Computed values

RuTeSe [P213], Se vacancy by the study of a defect in HSE06 (with r2SCAN's lattice and size correction) => depth of the deepest Se vacancy level from the nearest band edge (HSE06) 0.58 eV, HSE06 donor charge transition level below the conduction band minimum 0.75 eV